Computed values

compound & case & method & remark & ΔE‡ for the hop into a neighboring Cu vacancy [eV] \\
\hline
Ti substituting for Cu in amorphous Cu$_{50}$Ta$_{50}$ & mean over sites & DFT-r2SCAN & not checked against measurements; a learned potential made the glass; only 1 site gave a value; sites were chosen for an easy hop of the host's atom & 0.60 \\
Ta on Cu's site in amorphous Cu50Ta50 & mean over sites & RPBE on r2SCAN geometries & not checked against measurements; a learned potential made the glass; only 1 site gave a value; sites were chosen for an easy hop of the host's atom & 0.59 \\